Calculated properties

Task: estimate the PET-OMat-S+D3(BJ) (machine-learned potential) result for In2Sc2Y3N7 (space group I4/mmm).
Answer: shear modulus (Hill average) 113.7 GPa, Young's modulus (Hill average) 278.6 GPa, elastic constant C11 328.6 GPa, elastic constant C12 76.47 GPa, elastic constant C13 97.97 GPa and elastic constant C33 319.0 GPa

Q: What does DFT (PBEsol) give for Ca4V3O10 (space group I4/mmm)?
A: The net moment is 0.04 μB/atom.

Q: What does LMBJ give for C10H4N2S2 (space group P-1) (ε_biax = +1% in the (010) plane)?
A: The calculated smallest direct gap is 2.435 eV.

Q: What does LAK give for AuTi4AsO2 (space group P-6m2)?
A: The density of states within about 0.2 eV of the Fermi level is 0.448 states/eV per atom.

Q: What does hybrid DFT (HSE06) give for Pb2SrBa3O8 (space group Amm2)?
A: The energy of formation is -2.04 eV/atom.

Task: estimate the HSEsol result for GaNiIrCd (space group F-43m).
Answer: density of states within about 0.2 eV of the Fermi level 0.343 states/eV per atom and mean Fermi velocity 8.565 10⁵ m/s

Q: What does DFT (r2SCAN) give for CrCuSr2O3S (space group Pmmn) (ferromagnetic alignment)?
A: The net moment is 0.38 μB/atom.

Q: What does MACE-MPA-0+D3(BJ) (machine-learned potential) give for InAl5As4P2 (space group P3m1)?
A: The volume is 22.8 Å³/atom.

Task: estimate the OFR2 result for Zr8Fe3Pt (space group C222) (+3.6% shear strain between [001] and [010]).
Answer: density of states within about 0.4 eV of the Fermi level 1.061 states/eV per atom

Q: What does MACE-MPA-0 (machine-learned potential) give for Ga2AgNaSe4 (space group I-42m)?
A: The elastic constant C44 is 10.74 GPa, the Poisson's ratio (Hill average) is 0.361, the longitudinal speed of sound in a polycrystal is 3.484 km/s, the transverse speed of sound in a polycrystal is 1.626 km/s and the elastic Debye temperature is 182.6 K.

Task: estimate the PET-OMat-S (machine-learned potential) result for WNbHf4N6 (space group Amm2).
Answer: energy of formation -1.38 eV/atom

Q: What does DFT (r2SCAN) give for HfCu2S2Se (space group C2/m)?
A: The mean electron mass is 0.77 m_e.

Task: estimate the DFT-LDA result for Al3Fe4Mn (space group P4/mmm) (uniaxial strain ∥ [001]: -1%) (remark: doubtful).
Answer: net moment 0.09 μB/atom

Q: What does PET-OMat-S (machine-learned potential) give for NbHf3CN3 (space group Amm2)?
A: The lowest optical phonon at the zone centre (negative if imaginary) is 87.83 cm⁻¹.

Task: estimate the rev-vdW-DF2 result for AlSe2 (space group P63/mmc) (remark: doubtful).
Answer: density of states within about 0.2 eV of the Fermi level 0.379 states/eV per atom

Q: What does optB88-vdW+SOC give for InPtNiRu (space group F-43m)?
A: The net moment is 0.29 μB/atom.

Task: estimate the DFT (PBEsol) result for VZr2Si2 (space group P4/mbm).
Answer: density of states within about 0.2 eV of the Fermi level 0.569 states/eV per atom

Task: estimate the HSE06+BSE result for Sn5Ge3O8 (space group I4mm).
Answer: median energy of the optical transitions 4.281 eV

Q: What does DFT-LDA give for MnFePb2 (space group P4/mmm)?
A: The density of states within about 0.2 eV of the Fermi level is 1.059 states/eV per atom, the mean Fermi velocity is 3.001 10⁵ m/s, the spin polarisation near the Fermi level is -60.75 % and the largest spin moment on one atom is 3.521 μB.

Q: What does PET-OMAD-S (machine-learned potential) give for Sn4Ge4SeSTe6 (space group Pm)?
A: The volume is 27.0 Å³/atom.

Q: What does DFT-LDA give for WYO4 (space group Cmmm) (ε_biax = -1.5% in the (010) plane)?
A: The volume is 12.3 Å³/atom.

Task: estimate the HSE06+BSE result for ZrHfBa2F12 (space group C222) (ε_biax = +0.5% in the (100) plane).
Answer: binding energy of the lowest direct exciton 2.466 eV, energy of the lowest bright exciton 7.319 eV and refractive index at 589 nm with excitons 1.622

Task: estimate the DD-RSH-CAM result for C4Cl3CoO4Ge (space group R3) (at 0.5 GPa).
Answer: calculated band gap 7.04 eV

Q: What does MACE-MPA-0 (machine-learned potential) give for Pb5Cd2Se2Te5 (space group R3m)?
A: The elastic constant C44 is 15.79 GPa, the Poisson's ratio (Hill average) is 0.375, the longitudinal speed of sound in a polycrystal is 2.732 km/s, the transverse speed of sound in a polycrystal is 1.221 km/s and the elastic Debye temperature is 129.4 K.